compound, symmetry, case, theory, remark, electron affinity [eV], experiment
monoclinic Ga6Te2Se3S, Cm, "2D slab, 2-layer stack", HSE06+D3(BJ), doubtful, 3.73, -
Ga3InSe4, -, "point defect Al_Ga (site 3 of 3) in a sheet, site fraction 1/12", r²SCAN+rVV10, doubtful, 3.85, -
tetragonal AlNaSe2, I-42d, "(110) surface plane, 4.7 Å thick layer", MVS, -, 2.05, -
tetragonal Al2In3Sb5, I-4m2, "(100) surface plane, 9.0 Å thick layer", DFT-PBEsol, -, 3.99, -
Sc3NO3, P21/m, "(010) surface, 4.7 Å film", DFT (LDA), -, 3.11, -
SnS, P212121, "(001) surface, 8.3 Å film", HISS, -, 3.54, "SnS (Pnma): electron affinity 3.65 eV (single crystal, 300 K, XPS and IPES)"
orthorhombic MgCN2, Pnma, "(010) surface plane, 6.5 Å thick layer", DFT-PBEsol, -, 1.88, -
fergusonite TaTbO4, -, "(010) surface plane, 5.5 Å thick layer", DFT-PBEsol, -, 5.19, -